{"compound": "BaLa2S4", "space_group": "#122", "method": "r²SCAN", "static dielectric constant ε0": 21.6}
{"compound": "Ca2La2Sb3", "space_group": "#199", "method": "r²SCAN", "crystal density [g/cm^3]": 5.32, "energy relative to the most stable decomposition products [meV atom⁻¹]": 50, "atomisation energy per atom [eV/atom]": 4.10, "electronic density of states at the Fermi level N(EF) [per eV per atom]": 0.63}
{"compound": "CsRbPtC2", "space_group": "P3m1", "method": "r²SCAN+rVV10", "computed bandgap [eV]": 1.36}
{"compound": "Li3Fe2O5", "space_group": "C2/m", "method": "r²SCAN+U", "computed direct gap Eg^dir [eV]": 0.53}
{"compound": "TiMo3B4", "space_group": "Amm2", "method": "PBEsol, quasi-harmonic to first order", "DFT-PBEsol average linear TEC in the range 300–1000 K [10⁻⁶/K]": 6.6, "average linear thermal expansion coefficient at 300 K (PBEsol) [10⁻⁶/K]": 5.3, "average Grüneisen parameter at 300 K (PBEsol)": 1.58, "isochoric thermal pressure coefficient at 300 K calculated with the PBEsol functional [MPa/K]": 4.72}
{"compound": "F3H6InN2", "space_group": "#12", "method": "r²SCAN+rVV10", "volume per atom [A^3/atom]": 9.2}
{"compound": "BiLaO2Se", "space_group": "#107", "method": "r²SCAN", "crystal density [g/cm^3]": 7.79, "energy relative to the most stable decomposition products [meV atom⁻¹]": 6, "atomisation energy per atom [eV/atom]": 5.11}
{"compound": "NbS2Br2", "space_group": "C2/m", "method": "r²SCAN+rVV10", "formation enthalpy [eV/atom]": -1.01}
{"compound": "double perovskite AlO6Sr2Ta", "space_group": "#225", "method": "HSE", "computed direct gap Eg^dir [eV]": 5.23, "computed band gap with SOC [eV]": 5.13}
{"compound": "CsGaI4", "space_group": "#85", "method": "r²SCAN+rVV10", "formation enthalpy [eV/atom]": -1.03}
{"compound": "MgNb2O4", "space_group": "#51", "method": "r²SCAN", "crystal density [g/cm^3]": 5.86, "energy relative to the most stable decomposition products [meV atom⁻¹]": 20, "atomisation energy per atom [eV/atom]": 6.44}
{"compound": "tetragonal CsN3", "space_group": "#140", "method": "r²SCAN", "total magnetic moment per atom [μB/atom]": 0.00}
{"compound": "Br2CaINa", "space_group": "#63", "method": "r²SCAN+rVV10", "formation enthalpy [eV/atom]": -1.94}
{"compound": "Na2ZnSb4", "space_group": "I-42d", "method": "GGA-PBE", "crystal density [g/cm^3]": 4.52, "energy relative to the most stable decomposition products [meV atom⁻¹]": 37, "atomisation energy per atom [eV/atom]": 2.20}
{"compound": "Pt2RbS3", "space_group": "#166", "method": "r²SCAN+rVV10", "crystal density [g/cm^3]": 6.66, "energy relative to the most stable decomposition products [meV atom⁻¹]": -49, "atomisation energy per atom [eV/atom]": 4.51}
{"compound": "Ca2Cl3InS2", "space_group": "#12", "method": "r²SCAN", "total magnetic moment per atom [μB/atom]": 0.00}